Computed values

alpha2-Ti3Al by isotropic Eliashberg theory in r2SCAN => isotropic Eliashberg Tc (r2SCAN) 0.0 K